Simulation summary

| Formula | Space group | Functional | Incompressibility [GPa] |
|---|---|---|---|
| hexagonal LaPdZn | No. 189 | DFT-r2SCAN | 78 |